CsLiWO4 in No. 82 / DFT-r2SCAN / mass density 4.46 g/cm3 / energy above the convex hull of competing phases -25 meV per atom / cohesive energy 5.51 eV/atom
Li3AlSiO5 in Pna21 / DFT-r2SCAN / mass density 2.62 g/cm3 / energy above the convex hull of competing phases -8 meV per atom / cohesive energy 5.55 eV/atom
Na3AlS3 in No. 14 / r²SCAN+rVV10 / mass density 2.10 g/cm3 / energy above the convex hull of competing phases 13 meV per atom / cohesive energy 3.73 eV/atom
RaNiSi in Pnma / DFT-r2SCAN / mass density 6.60 g/cm3 / cohesive energy 4.02 eV/atom / DOS(EF) 0.659 per eV per atom
Li3HoCl6 in No. 150 / r²SCAN+rVV10 / mass density 3.17 g/cm3 / energy above the convex hull of competing phases 7 meV per atom
RbSiN2H in No. 29 / r²SCAN+rVV10 / mass density 3.77 g/cm3 / energy above the convex hull of competing phases 0 meV per atom / cohesive energy 4.33 eV/atom
CdI2 in No. 14 / r²SCAN+rVV10 / mass density 4.95 g/cm3 / energy above the convex hull of competing phases 46 meV per atom / cohesive energy 2.08 eV/atom; vs expt.: CdI2 (phase not stated): cohesive energy 1.82 eV per atom (heats of formation); CdI2 (α): density 5.67 g/cm³
LiSrVS4 in I-4 / r²SCAN+rVV10 / mass density 2.81 g/cm3 / energy above the convex hull of competing phases 46 meV per atom / cohesive energy 4.43 eV/atom
Hf2Sb2N in No. 164 / DFT-r2SCAN / mass density 9.90 g/cm3 / cohesive energy 5.41 eV/atom / DOS(EF) 0.421 per eV per atom
Ba2ThO4 in No. 55 / DFT-r2SCAN / mass density 7.01 g/cm3 / energy above the convex hull of competing phases -20 meV per atom / cohesive energy 6.45 eV/atom
Na4Zn2Sn3O10 in No. 8 / DFT-r2SCAN / mass density 5.20 g/cm3 / energy above the convex hull of competing phases 58 meV per atom / cohesive energy 4.19 eV/atom
HgCd2Br4Cl2 in R-3m / r²SCAN+rVV10 / mass density 5.46 g/cm3 / energy above the convex hull of competing phases 13 meV per atom / cohesive energy 2.32 eV/atom
IrGaSn in No. 166 / DFT-r2SCAN / mass density 10.92 g/cm3 / energy above the convex hull of competing phases 86 meV per atom / cohesive energy 4.72 eV/atom / DOS(EF) 0.49 per eV per atom
MgZr in No. 164 / DFT-r2SCAN / mass density 4.13 g/cm3 / energy above the convex hull of competing phases 65 meV per atom / cohesive energy 3.66 eV/atom / DOS(EF) 0.82 per eV per atom
rock-salt LaN / DFT-PBE / mass density 6.78 g/cm3 / cohesive energy 6.03 eV/atom / DOS(EF) 0.04 per eV per atom; vs expt.: density 6.73 g/cm³, cohesive energy 1205 kJ/mol (heats of formation)
YAlO3 in No. 74 / DFT-r2SCAN / mass density 5.38 g/cm3 / energy above the convex hull of competing phases 25 meV per atom / cohesive energy 6.86 eV/atom; vs expt.: YAlO3 (orthorhombic, Pnma): density 5.35 g/cm³ (single crystal, undoped)
BaSrPtAg in No. 59 / DFT-PBE / mass density 6.92 g/cm3 / energy above the convex hull of competing phases 22 meV per atom / cohesive energy 3.44 eV/atom / DOS(EF) 0.59 per eV per atom
AcRhZn in No. 62 / DFT-r2SCAN / mass density 9.83 g/cm3 / energy above the convex hull of competing phases 6 meV per atom / cohesive energy 4.09 eV/atom / DOS(EF) 0.48 per eV per atom
Zr4Te3 in No. 12 / r²SCAN+rVV10 / mass density 6.75 g/cm3 / energy above the convex hull of competing phases 39 meV per atom / cohesive energy 5.40 eV/atom / DOS(EF) 0.67 per eV per atom
TaO(PO4) in No. 15 / DFT-r2SCAN / mass density 5.45 g/cm3 / energy above the convex hull of competing phases 20 meV per atom / cohesive energy 6.44 eV/atom
Mg3NiPd2 in No. 65 / DFT-r2SCAN / mass density 6.32 g/cm3 / energy above the convex hull of competing phases 36 meV per atom / cohesive energy 3.49 eV/atom / DOS(EF) 0.43 per eV per atom
Pt2Ga2Ge in No. 194 / DFT-r2SCAN / mass density 11.63 g/cm3 / cohesive energy 4.75 eV/atom / DOS(EF) 0.237 per eV per atom
KSn2F5 in No. 143 / DFT-r2SCAN / mass density 4.17 g/cm3 / energy above the convex hull of competing phases 7 meV per atom / cohesive energy 4.07 eV/atom
KBi2CuTe4 in No. 10 / DFT-r2SCAN / mass density 6.31 g/cm3 / energy above the convex hull of competing phases 31 meV per atom / cohesive energy 2.73 eV/atom